ordered Rb₀.₅K₀.₅GaH₄ (R-3) / r²SCAN / me* 0.70 mₑ